Computed values

hybrid DFT (HSE06) gives In5AuSe8 [#111] a calculated Eg^dir of 0.97 eV, a calculated energy gap including spin-orbit interaction of 0.89 eV and a calculated direct gap Eg,dir with spin-orbit coupling included of 0.89 eV.